Crystal  Symmetry  Functional  Result
SrCaTi2Ge2O10  #4  r2SCAN  rms atomic displacement of strontium per Cartesian direction at 0 K 0.042 Å; rms atomic displacement of calcium per Cartesian direction at 0 K 0.051 Å; rms atomic displacement of titanium per Cartesian direction at 0 K 0.039 Å; rms atomic displacement of germanium per Cartesian direction at 0 K 0.034 Å; rms atomic displacement of oxygen per Cartesian direction at 0 K 0.057 Å
Na3Sn2ClF6  R-3c  r2SCAN  rms atomic displacement of sodium per Cartesian direction at 0 K 0.068 Å; rms atomic displacement of tin per Cartesian direction at 0 K 0.045 Å; rms atomic displacement of chlorine per Cartesian direction at 0 K 0.076 Å; rms atomic displacement of fluorine per Cartesian direction at 0 K 0.070 Å
BaMn2Bi2  I4/mmm  r²SCAN+rVV10  rms atomic displacement of barium per Cartesian direction at 0 K 0.046 Å; rms atomic displacement of manganese per Cartesian direction at 0 K 0.051 Å; rms atomic displacement of bismuth per Cartesian direction at 0 K 0.037 Å
InGa2N3  Cc  r2SCAN  rms atomic displacement of indium per Cartesian direction at 0 K 0.033 Å; rms atomic displacement of gallium per Cartesian direction at 0 K 0.036 Å; rms atomic displacement of nitrogen per Cartesian direction at 0 K 0.050 Å